Calculated properties

Formula  Space group  System  Method  Remark  Result
inverse perovskite Ba$_3$GeO(100) slab  Pnma, no. 62  slab thickness = 11.3 Å  MACE-MPA-0 (machine-learned potential)  -  γ$_{surf}$ 0.3 J m⁻²
LaYMg2Cd4  P4/mmm  -  r2SCAN+D3(BJ)  -  D(E) averaged from about 0.4 eV below to about 0.4 eV above E$_F$ 0.344 states/eV per atom; energy relative to the composition-weighted average of LaYCd$_6$ and LaYMg$_6$ in their P4/mmm forms -97.86 meV atom⁻¹
tetragonal CuLa$_4$Zn  P4/mmm, no. 123  neutral lanthanum-on-copper antisite, supercell of 24 atoms  SG4  -  D(E) averaged from about 0.4 eV below to about 0.4 eV above E$_F$ 1.220 states/eV per atom
tetragonal Cd$_4$SSe$_4$Zn  I$\bar{4}$, no. 82  -  PET-MAD-S 1.6 (machine-learned potential)  -  bulk modulus B$_0$ 53 GPa
Ga2Al3N3P2  R3m  Ge substituting for P (next to 1 Al and 3 Ga), 1 in 8  MS-PBEl  doubtful: it includes the strain energy of another functional's geometry  ΔE$_{sub}$ 1.5 eV
orthorhombic CoSiZr$_2$  Pmc2$_1$, no. 26  -  HSE06  doubtful: it includes the strain energy of another functional's geometry  heat of formation -0.5 eV per atom
monoclinic Sb$_6$Y$_5$Zr  C2/m, no. 12  -  PBEsol  -  D(E) averaged from about 0.4 eV below to about 0.4 eV above E$_F$ 0.278 states/eV per atom; Hill-averaged shear modulus G$_H$ 40.27 GPa; isotropic Young's modulus in the Voigt–Reuss–Hill (VRH) scheme 101.6 GPa; Voigt-Reuss-Hill Poisson ratio ν$_{VRH}$ 0.262; speed of sound (longitudinal, polycrystalline) 4.440 km s⁻¹; v$_t$ (polycrystal) 2.522 km s⁻¹
hexagonal Mg$_2$Mo$_3$O$_8$  P6$_3$mc, no. 186  substitutional zinc impurity at the molybdenum site, substitution level 1/6  HISS  doubtful: a label or description may not fit the structure that was computed  computed largest gap near E$_F$ 2.221 eV; computed highest occupied to lowest unoccupied eigenvalue gap 2.221 eV
T′-CuLa$_2$O$_4$  I4/mmm, no. 139  substitutional antimony impurity at the copper site, substitution level 1/5  WC  doubtful: it includes the strain energy of another functional's geometry  ΔE$_{sub}$ -0.5 eV
2H-NbS$_2$  -  substitutional scandium impurity at the niobium site, 12.5% Sc-doped  r2SCAN+D3(BJ)  doubtful: the cells may differ in a second way, such as a distortion that only some of them made, so their differences needn't come from the stated change  D(E) averaged from about 0.4 eV below to about 0.4 eV above E$_F$ 0.513 states/eV per atom
triclinic GaO$_8$V$_3$  P1, no. 1  -  HISS  doubtful  computed largest gap near E$_F$ 1.743 eV
triclinic Cu$_4$P$_3$Se$_4$  P$\bar{1}$, no. 2  substitutional sulfur impurity at the phosphorus site (site 2 of 3), substitution level 1/12  r2SCAN  -  lattice parameter a 6.412 Å; unit cell dimension b 7.057 Å; lattice parameter c 10.82 Å; average nearest-neighbor distance at the 4-coordinate dopant site 2.396 Å; ΔV/V (per-atom volumes) 0.549 %
trigonal Al$_6$CuNiPt$_2$(11$\bar{2}$0) slab  P3m1, no. 156  slab thickness = 8.3 Å  LDA  -  workfunction 4.8 eV
6H-BaO$_3$Ru  P6$_3$/mmc, no. 194  substitutional manganese impurity at the ruthenium site (site 2 of 2), substitution level 1/6  r2SCAN+rVV10  doubtful: the cells may be in different spin or electronic states, so their differences needn't come from the stated change  ΔE$_{sub}$ -3.7 eV
cubic RuSeTe(001) slab  P2$_1$3, no. 198  slab thickness = 12.3 Å  HISS  -  valence band maximum below the vacuum level 5.8 eV
CdI2-type HfTe$_2$  -  substitutional magnesium impurity at the hafnium site, 11.1% Mg-doped  MS-PBEl  -  D(E) averaged from about 0.4 eV below to about 0.4 eV above E$_F$ 0.290 states/eV per atom